Relaxed structures from a DFT study of Mg on Ga's site next to a vacancy of N in GaN (P63mc)

They can include metastable forms and reference structures, such as a clean host or a free molecule. Learned potentials proposed many of the starting structures, and made any amorphous part.

A periodic cell (Ga77MgN77), relaxed in HSE06:
155
Lattice="11.1438 -2.7574 5.1846 -1.592 -8.2721 10.3692 6.3679 -5.5148 -10.3692" pbc="T T T"
N 7.944 -6.414 -8.416
Ga 6.367 -7.355 -7.778
N 6.366 -7.354 -5.825
N 9.542 -7.351 -5.824
N 12.712 -7.352 -5.822
N 4.784 -4.592 -5.821
Ga 6.37 -9.194 -5.184
Ga 4.778 -6.439 -5.182
Ga 7.954 -6.439 -5.183
Ga 11.135 -6.433 -5.185
N 6.374 -9.188 -3.236
N 9.555 -9.189 -3.232
N 12.741 -9.188 -3.234
N 15.933 -9.169 -3.232
N 4.777 -6.434 -3.23
N 7.964 -6.431 -3.232
N 11.152 -6.433 -3.231
N 3.186 -3.68 -3.232
N 6.369 -3.677 -3.22
Ga 4.775 -10.096 -2.581
Ga 7.961 -10.111 -2.594
Ga 11.147 -10.109 -2.594
Ga 14.331 -10.103 -2.594
Ga 6.372 -7.354 -2.589
Ga 9.557 -7.353 -2.592
Ga 12.745 -7.354 -2.594
Ga 15.942 -7.341 -2.581
Ga 4.775 -4.599 -2.586
Ga 7.963 -4.596 -2.586
N 6.442 -12.91 -0.652
N 4.776 -10.026 -0.651
N 7.964 -10.109 -0.639
N 11.149 -10.108 -0.64
N 14.331 -10.106 -0.641
N 9.557 -7.351 -0.639
N 12.741 -7.351 -0.641
N 3.173 -7.336 -0.636
N 6.381 -7.338 -0.636
N 4.78 -4.599 -0.634
N 7.964 -4.592 -0.636
N 11.145 -4.595 -0.641
N 3.194 -1.856 -0.636
Mg 4.775 -11.95 -0.102
Ga 7.965 -11.959 -0.015
Ga 11.152 -11.947 -0.001
Ga 14.331 -11.948 -0.001
Ga 3.189 -9.184 -0.015
Ga 6.363 -9.185 -0.015
Ga 9.552 -9.192 -0.004
Ga 12.738 -9.19 0
Ga 4.778 -6.438 -0.004
Ga 7.966 -6.43 0.001
Ga 11.146 -6.433 -0.001
Ga 14.326 -6.43 0.002
Ga 3.186 -3.684 0
Ga 6.37 -3.677 0.002
Ga 1.602 -0.919 -0.015
N 14.32 -11.944 1.948
N 9.548 -3.686 1.95
N 9.543 -14.704 1.952
N 7.931 -11.947 1.953
N 11.132 -11.948 1.955
N 3.194 -9.215 1.953
N 6.356 -9.218 1.953
N 9.548 -9.194 1.952
N 12.733 -9.191 1.953
N 1.593 -6.441 1.956
N 4.775 -6.44 1.954
N 7.954 -6.445 1.956
N 11.143 -6.437 1.953
N 3.18 -3.673 1.956
N 6.365 -3.678 1.956
Ga 6.345 -12.857 2.604
Ga 9.542 -12.87 2.591
Ga 12.732 -12.868 2.591
Ga 4.774 -10.136 2.604
Ga 7.96 -10.111 2.591
Ga 11.142 -10.11 2.591
Ga 14.325 -10.11 2.595
Ga 3.188 -7.36 2.591
Ga 6.361 -7.362 2.592
Ga 9.551 -7.355 2.592
Ga 12.734 -7.353 2.593
Ga 1.592 -4.598 2.592
Ga 4.774 -4.597 2.592
Ga 7.957 -4.601 2.594
Ga 11.143 -4.596 2.592
Ga 3.179 -1.833 2.592
Ga 6.363 -1.837 2.593
N 14.252 -15.668 4.533
N 6.359 -12.863 4.548
N 9.544 -12.866 4.545
N 12.731 -12.866 4.546
N 1.592 -10.111 4.544
N 4.774 -10.122 4.548
N 7.959 -10.11 4.545
N 11.14 -10.11 4.546
N 3.185 -7.358 4.544
N 6.363 -7.363 4.546
N 9.551 -7.356 4.546
N 12.732 -7.351 4.547
N 1.593 -4.597 4.544
N 4.772 -4.599 4.545
N 7.948 -4.615 4.548
N 11.142 -4.597 4.547
Ga 12.729 -14.716 5.169
Ga 4.775 -11.95 5.206
Ga 7.961 -11.944 5.186
Ga 11.143 -11.949 5.181
Ga 3.178 -9.191 5.187
Ga 6.371 -9.194 5.187
Ga 9.552 -9.192 5.185
Ga 12.73 -9.187 5.184
Ga 1.593 -6.435 5.184
Ga 4.775 -6.436 5.184
Ga 7.957 -6.442 5.184
Ga 11.141 -6.431 5.182
Ga 3.183 -3.677 5.183
Ga 6.366 -3.677 5.178
Ga 9.539 -3.676 5.169
N 12.763 -14.704 7.138
N 7.96 -11.948 7.138
N 11.146 -11.95 7.137
N 3.186 -9.193 7.139
N 6.369 -9.191 7.139
N 9.552 -9.192 7.139
N 1.6 -6.432 7.132
N 4.78 -6.433 7.137
N 7.966 -6.429 7.139
N 11.144 -6.433 7.139
Ga 9.553 -12.867 7.777
Ga 12.734 -12.868 7.775
Ga 1.591 -10.113 7.78
Ga 4.776 -10.108 7.783
Ga 7.962 -10.109 7.782
Ga 11.142 -10.111 7.78
Ga 0.013 -7.361 7.789
Ga 3.187 -7.351 7.779
Ga 9.554 -7.354 7.781
Ga 6.371 -7.35 7.777
N 4.779 -10.111 9.733
N 7.964 -10.108 9.734
N 11.143 -10.11 9.734
N 3.206 -7.352 9.732
N 6.375 -7.351 9.728
N 9.555 -7.355 9.734
Ga 7.963 -11.947 10.371
Ga 11.142 -11.949 10.37
Ga 3.184 -9.191 10.365
Ga 6.369 -9.189 10.37
Ga 9.553 -9.191 10.387
N 11.145 -11.957 12.318
N 6.359 -9.189 12.318
N 9.551 -9.193 12.344
Ga 7.944 -10.119 12.974

A periodic cell (Ga77MgN77, charge +2), relaxed in HSE06:
155
Lattice="11.1438 -2.7574 5.1846 -1.592 -8.2721 10.3692 6.3679 -5.5148 -10.3692" pbc="T T T"
N 7.965 -6.431 -8.398
Ga 6.365 -7.357 -7.788
N 6.361 -7.358 -5.831
N 9.566 -7.365 -5.83
N 12.737 -7.351 -5.807
N 4.761 -4.597 -5.83
Ga 7.964 -6.485 -5.252
Ga 6.374 -9.191 -5.188
Ga 4.772 -6.435 -5.194
Ga 11.149 -6.438 -5.189
N 6.367 -9.193 -3.23
N 9.549 -9.191 -3.225
N 12.737 -9.191 -3.235
N 15.92 -9.192 -3.228
N 7.958 -6.455 -3.239
N 4.774 -6.442 -3.245
N 11.138 -6.431 -3.227
N 3.173 -3.672 -3.242
N 6.338 -3.657 -3.229
Ga 7.95 -4.589 -3.104
Ga 4.769 -10.109 -2.596
Ga 7.958 -10.113 -2.594
Ga 11.151 -10.114 -2.604
Ga 14.326 -10.109 -2.594
Ga 6.346 -7.36 -2.614
Ga 9.565 -7.362 -2.612
Ga 12.738 -7.359 -2.598
Ga 15.912 -7.356 -2.601
Ga 4.74 -4.616 -2.591
N 6.347 -7.356 -0.65
N 4.696 -4.656 -0.68
N 6.367 -12.868 -0.632
N 4.76 -10.127 -0.642
N 7.955 -10.1 -0.633
N 11.16 -10.111 -0.648
N 14.33 -10.1 -0.643
N 3.171 -7.375 -0.641
N 9.561 -7.35 -0.647
N 12.723 -7.348 -0.641
N 11.151 -4.603 -0.646
N 3.19 -1.84 -0.635
Ga 4.774 -11.963 0.012
Ga 11.153 -11.951 -0.006
Ga 7.953 -11.948 0.008
Ga 14.329 -11.93 0.002
Ga 6.333 -9.245 0
Ga 9.581 -9.249 0
Ga 12.744 -9.189 0
Ga 4.733 -6.431 0.009
Ga 11.156 -6.441 0.024
Ga 14.317 -6.435 -0.004
Ga 3.154 -3.695 -0.011
Ga 1.604 -0.918 0.013
Ga 7.951 -6.837 0.139
Mg 6.115 -3.53 0.079
N 9.562 -14.71 1.947
N 11.145 -11.946 1.948
N 6.367 -9.184 1.948
N 9.555 -9.185 1.947
N 3.19 -3.684 1.948
N 4.778 -11.95 1.97
N 7.958 -11.947 1.969
N 14.328 -11.949 1.953
N 3.181 -9.191 1.951
N 12.735 -9.191 1.951
N 1.589 -6.434 1.952
N 4.77 -6.437 1.957
N 7.962 -6.443 1.966
N 11.141 -6.432 1.962
N 6.382 -3.686 2.03
N 9.564 -3.674 1.97
Ga 6.369 -12.868 2.6
Ga 9.563 -12.874 2.579
Ga 12.735 -12.861 2.594
Ga 4.768 -10.105 2.584
Ga 7.962 -10.103 2.583
Ga 11.151 -10.115 2.593
Ga 14.323 -10.115 2.593
Ga 3.174 -7.353 2.592
Ga 6.329 -7.359 2.622
Ga 9.581 -7.365 2.628
Ga 12.741 -7.36 2.596
Ga 1.597 -4.596 2.591
Ga 4.78 -4.6 2.613
Ga 7.945 -4.587 2.609
Ga 11.175 -4.613 2.634
Ga 3.199 -1.848 2.576
Ga 6.375 -1.842 2.612
N 9.564 -12.874 4.539
N 12.732 -12.875 4.546
N 1.604 -10.115 4.537
N 4.777 -10.093 4.538
N 7.965 -10.093 4.536
N 11.139 -10.113 4.545
N 12.708 -7.36 4.543
N 3.181 -7.349 4.544
N 1.592 -4.594 4.547
N 7.974 -4.604 4.549
N 14.325 -15.629 4.561
N 6.366 -12.863 4.604
N 9.548 -7.351 4.558
N 6.366 -7.349 4.553
N 4.775 -4.603 4.563
N 11.151 -4.594 4.564
Ga 4.725 -11.917 5.132
Ga 8.006 -11.921 5.119
Ga 12.73 -14.706 5.193
Ga 14.313 -11.957 5.184
Ga 11.153 -11.948 5.18
Ga 3.186 -9.178 5.183
Ga 6.372 -9.184 5.182
Ga 9.561 -9.187 5.188
Ga 12.731 -9.197 5.182
Ga 1.598 -6.427 5.186
Ga 4.77 -6.435 5.195
Ga 7.958 -6.433 5.196
Ga 11.14 -6.436 5.197
Ga 3.188 -3.688 5.185
Ga 6.371 -3.68 5.178
Ga 9.554 -3.681 5.196
N 12.732 -14.706 7.142
N 7.978 -11.935 7.13
N 11.142 -11.947 7.139
N 3.176 -9.183 7.129
N 6.377 -9.185 7.127
N 9.553 -9.19 7.142
N 1.586 -6.431 7.139
N 4.774 -6.438 7.144
N 7.961 -6.432 7.141
N 11.146 -6.436 7.142
Ga 9.567 -12.874 7.758
Ga 12.739 -12.869 7.768
Ga 1.6 -10.112 7.782
Ga 4.776 -10.065 7.78
Ga 7.958 -10.087 7.76
Ga 11.148 -10.107 7.773
Ga 0.003 -7.351 7.785
Ga 3.179 -7.346 7.778
Ga 6.371 -7.345 7.78
Ga 9.553 -7.345 7.772
N 7.956 -10.093 9.722
N 11.141 -10.11 9.733
N 4.792 -10.009 9.691
N 3.174 -7.323 9.731
N 6.385 -7.334 9.73
N 9.553 -7.335 9.726
Ga 11.21 -11.939 10.375
Ga 3.186 -9.156 10.356
Ga 6.349 -9.159 10.382
Ga 9.587 -9.136 10.373
Ga 8.308 -11.741 10.513
N 11.142 -11.949 12.322
N 6.37 -9.188 12.33
N 9.549 -9.196 12.321
Ga 7.951 -10.073 12.997

A periodic cell (Ga77MgN77, charge +1, net moment 1 μB), relaxed in HSE06:
155
Lattice="11.1438 -2.7574 5.1846 -1.592 -8.2721 10.3692 6.3679 -5.5148 -10.3692" pbc="T T T"
N 7.963 -6.433 -8.408
Ga 6.368 -7.356 -7.783
N 6.366 -7.357 -5.826
N 9.558 -7.359 -5.826
N 12.737 -7.35 -5.812
N 4.773 -4.593 -5.823
Ga 6.37 -9.194 -5.187
Ga 7.963 -6.457 -5.227
Ga 4.774 -6.434 -5.192
Ga 11.148 -6.437 -5.19
N 6.368 -9.191 -3.23
N 9.549 -9.192 -3.228
N 12.736 -9.193 -3.234
N 15.922 -9.19 -3.226
N 4.775 -6.441 -3.243
N 7.961 -6.448 -3.232
N 11.142 -6.433 -3.23
N 3.177 -3.673 -3.242
N 6.355 -3.668 -3.213
Ga 7.961 -4.596 -2.859
Ga 4.772 -10.109 -2.594
Ga 7.958 -10.113 -2.593
Ga 11.148 -10.114 -2.6
Ga 14.328 -10.109 -2.596
Ga 6.35 -7.358 -2.605
Ga 9.566 -7.363 -2.605
Ga 12.74 -7.359 -2.599
Ga 15.918 -7.353 -2.595
Ga 4.745 -4.613 -2.583
N 4.709 -4.647 -0.672
N 6.367 -12.867 -0.635
N 4.772 -10.113 -0.64
N 7.956 -10.102 -0.636
N 11.15 -10.107 -0.644
N 14.33 -10.103 -0.643
N 3.173 -7.372 -0.64
N 12.732 -7.351 -0.643
N 6.362 -7.342 -0.646
N 9.561 -7.35 -0.646
N 11.148 -4.603 -0.646
N 3.188 -1.839 -0.637
Ga 4.776 -11.954 0.004
Ga 7.956 -11.947 0.003
Ga 11.147 -11.949 -0.005
Ga 14.33 -11.937 0.001
Ga 6.355 -9.212 0.003
Ga 9.563 -9.22 0.001
Ga 12.741 -9.191 -0.001
Ga 4.744 -6.427 0.002
Ga 11.157 -6.441 0.012
Ga 14.323 -6.433 -0.003
Ga 3.176 -3.69 -0.008
Mg 6.267 -3.618 0.021
Ga 1.601 -0.92 0.004
Ga 7.964 -6.611 0.062
N 9.557 -14.707 1.951
N 4.777 -11.948 1.959
N 7.959 -11.946 1.961
N 11.145 -11.947 1.95
N 14.328 -11.949 1.953
N 3.183 -9.192 1.954
N 6.368 -9.186 1.952
N 9.553 -9.187 1.95
N 12.736 -9.191 1.952
N 1.589 -6.435 1.952
N 4.771 -6.437 1.955
N 7.962 -6.433 1.956
N 11.143 -6.433 1.955
N 3.186 -3.681 1.952
N 6.38 -3.685 2.022
N 9.554 -3.679 1.959
Ga 6.368 -12.868 2.591
Ga 9.558 -12.873 2.583
Ga 12.735 -12.866 2.592
Ga 4.772 -10.108 2.588
Ga 7.961 -10.106 2.587
Ga 11.148 -10.113 2.592
Ga 14.324 -10.114 2.593
Ga 3.179 -7.352 2.591
Ga 6.345 -7.353 2.603
Ga 9.568 -7.359 2.609
Ga 12.74 -7.356 2.596
Ga 1.596 -4.596 2.589
Ga 4.785 -4.593 2.6
Ga 7.945 -4.586 2.612
Ga 11.16 -4.606 2.612
Ga 3.194 -1.844 2.58
Ga 6.371 -1.849 2.599
N 9.557 -12.87 4.543
N 12.734 -12.873 4.546
N 1.594 -10.112 4.54
N 4.776 -10.104 4.545
N 7.962 -10.103 4.542
N 11.141 -10.112 4.545
N 3.181 -7.352 4.544
N 9.548 -7.353 4.55
N 12.717 -7.355 4.545
N 6.368 -7.349 4.546
N 1.591 -4.596 4.546
N 14.328 -15.627 4.551
N 6.366 -12.866 4.568
N 4.772 -4.601 4.558
N 7.972 -4.601 4.558
N 11.147 -4.594 4.553
Ga 7.98 -11.937 5.143
Ga 12.732 -14.707 5.188
Ga 14.32 -11.955 5.185
Ga 4.756 -11.935 5.161
Ga 11.149 -11.949 5.179
Ga 3.182 -9.185 5.182
Ga 6.37 -9.185 5.18
Ga 9.557 -9.19 5.185
Ga 12.734 -9.193 5.181
Ga 1.595 -6.431 5.184
Ga 4.771 -6.434 5.189
Ga 7.959 -6.434 5.192
Ga 11.141 -6.435 5.19
Ga 3.185 -3.684 5.183
Ga 6.368 -3.679 5.176
Ga 9.555 -3.677 5.193
N 12.736 -14.706 7.141
N 7.973 -11.942 7.137
N 11.143 -11.948 7.137
N 3.177 -9.187 7.128
N 6.375 -9.185 7.127
N 9.552 -9.192 7.14
N 1.588 -6.432 7.138
N 4.774 -6.437 7.141
N 7.961 -6.434 7.141
N 11.144 -6.435 7.141
Ga 9.567 -12.875 7.764
Ga 12.738 -12.869 7.771
Ga 1.597 -10.112 7.78
Ga 4.776 -10.072 7.787
Ga 7.957 -10.092 7.766
Ga 11.147 -10.108 7.774
Ga 0.001 -7.352 7.782
Ga 3.18 -7.35 7.779
Ga 6.37 -7.347 7.779
Ga 9.552 -7.35 7.775
N 7.952 -10.111 9.725
N 11.141 -10.111 9.731
N 4.79 -10.025 9.698
N 3.176 -7.333 9.731
N 6.382 -7.334 9.73
N 9.551 -7.35 9.73
Ga 8.119 -11.863 10.434
Ga 11.175 -11.941 10.374
Ga 3.193 -9.177 10.36
Ga 6.35 -9.167 10.373
Ga 9.568 -9.171 10.373
N 11.142 -11.949 12.323
N 6.369 -9.188 12.326
N 9.55 -9.194 12.322
Ga 7.953 -10.09 12.975

A periodic cell (Ga77MgN77), relaxed in HSE06:
155
Lattice="11.1438 -2.7574 5.1846 -1.592 -8.2721 10.3692 6.3679 -5.5148 -10.3692" pbc="T T T"
N 7.967 -6.432 -8.418
Ga 6.372 -7.353 -7.782
N 6.37 -7.354 -5.829
N 9.557 -7.35 -5.834
N 12.737 -7.343 -5.806
N 4.784 -4.592 -5.814
Ga 6.367 -9.191 -5.187
Ga 4.779 -6.436 -5.188
Ga 7.962 -6.437 -5.191
Ga 11.143 -6.432 -5.181
N 6.365 -9.192 -3.233
N 9.549 -9.189 -3.233
N 12.737 -9.19 -3.235
N 15.925 -9.187 -3.23
N 4.776 -6.439 -3.241
N 7.959 -6.438 -3.243
N 11.142 -6.432 -3.229
N 3.177 -3.673 -3.241
N 6.369 -3.66 -3.185
Ga 4.775 -10.11 -2.594
Ga 7.958 -10.106 -2.594
Ga 11.145 -10.103 -2.599
Ga 14.33 -10.106 -2.599
Ga 6.368 -7.35 -2.593
Ga 9.55 -7.352 -2.591
Ga 12.736 -7.352 -2.597
Ga 15.925 -7.351 -2.587
Ga 4.755 -4.606 -2.579
Ga 7.983 -4.606 -2.58
N 4.704 -4.627 -0.667
N 8.035 -4.628 -0.667
N 6.372 -12.869 -0.641
N 4.778 -10.113 -0.64
N 7.961 -10.113 -0.639
N 11.148 -10.11 -0.643
N 14.328 -10.112 -0.643
N 3.175 -7.368 -0.64
N 6.369 -7.352 -0.64
N 9.562 -7.366 -0.639
N 12.74 -7.353 -0.643
N 11.167 -4.592 -0.639
N 3.219 -1.84 -0.641
Ga 4.776 -11.95 -0.004
Ga 7.955 -11.946 0.001
Ga 11.146 -11.937 -0.002
Ga 14.331 -11.947 -0.001
Ga 6.368 -9.186 -0.002
Ga 9.555 -9.193 -0.001
Ga 12.739 -9.188 -0.003
Ga 4.766 -6.428 -0.009
Ga 7.971 -6.427 -0.008
Ga 11.146 -6.433 -0.005
Ga 14.327 -6.433 -0.004
Ga 3.18 -3.697 -0.005
Mg 6.369 -3.721 -0.006
Ga 9.557 -3.697 -0.004
Ga 1.607 -0.918 -0.001
N 9.569 -14.711 1.931
N 14.325 -11.952 1.95
N 11.145 -11.946 1.949
N 7.962 -11.951 1.954
N 4.779 -11.949 1.952
N 3.186 -9.193 1.954
N 6.368 -9.192 1.954
N 9.553 -9.192 1.953
N 12.737 -9.191 1.951
N 1.59 -6.434 1.952
N 4.774 -6.433 1.953
N 7.96 -6.433 1.953
N 11.142 -6.433 1.95
N 3.18 -3.678 1.952
N 6.369 -3.665 2.017
N 9.558 -3.679 1.954
Ga 6.368 -12.867 2.594
Ga 9.557 -12.868 2.584
Ga 12.733 -12.869 2.586
Ga 4.778 -10.111 2.59
Ga 7.961 -10.108 2.589
Ga 11.145 -10.106 2.592
Ga 14.329 -10.111 2.592
Ga 12.733 -7.351 2.591
Ga 3.186 -7.35 2.587
Ga 6.368 -7.347 2.585
Ga 9.549 -7.349 2.588
Ga 1.592 -4.595 2.589
Ga 4.787 -4.587 2.59
Ga 7.951 -4.588 2.592
Ga 11.146 -4.596 2.591
Ga 6.369 -1.855 2.612
Ga 3.191 -1.844 2.58
N 14.327 -15.623 4.539
N 9.553 -12.87 4.536
N 12.736 -12.875 4.54
N 1.601 -10.106 4.548
N 7.959 -10.108 4.546
N 11.142 -10.113 4.545
N 3.179 -7.353 4.547
N 6.365 -7.351 4.547
N 9.547 -7.353 4.545
N 12.716 -7.352 4.544
N 1.589 -4.594 4.544
N 11.158 -4.593 4.547
N 6.364 -12.864 4.552
N 4.779 -10.111 4.552
N 4.771 -4.596 4.554
N 7.971 -4.597 4.556
Ga 12.738 -14.706 5.191
Ga 11.146 -11.951 5.179
Ga 14.327 -11.954 5.182
Ga 4.778 -11.944 5.202
Ga 7.964 -11.949 5.178
Ga 3.188 -9.188 5.178
Ga 6.369 -9.187 5.175
Ga 9.553 -9.19 5.181
Ga 12.736 -9.192 5.179
Ga 1.586 -6.431 5.18
Ga 4.773 -6.429 5.18
Ga 7.96 -6.432 5.181
Ga 11.137 -6.434 5.183
Ga 3.183 -3.675 5.181
Ga 6.37 -3.677 5.174
Ga 9.558 -3.675 5.183
N 12.741 -14.705 7.145
N 7.969 -11.945 7.126
N 11.148 -11.949 7.134
N 3.188 -9.185 7.149
N 6.366 -9.186 7.147
N 9.549 -9.191 7.138
N 1.588 -6.432 7.136
N 4.775 -6.43 7.136
N 7.96 -6.433 7.138
N 11.141 -6.434 7.138
Ga 9.556 -12.866 7.778
Ga 12.739 -12.865 7.777
Ga 1.592 -10.117 7.773
Ga 4.778 -10.086 7.769
Ga 7.962 -10.117 7.771
Ga 11.144 -10.111 7.772
Ga -0.002 -7.352 7.774
Ga 9.551 -7.352 7.775
Ga 3.182 -7.338 7.77
Ga 6.368 -7.339 7.77
N 7.928 -10.113 9.727
N 11.133 -10.108 9.729
N 6.362 -7.352 9.724
N 9.548 -7.355 9.729
N 3.191 -7.349 9.725
Ga 3.216 -9.18 10.349
Ga 6.338 -9.181 10.35
Ga 11.152 -11.947 10.37
Ga 9.539 -9.191 10.368
N 11.151 -11.947 12.326
N 6.354 -9.196 12.3
N 9.547 -9.192 12.32
Ga 7.956 -10.117 12.95
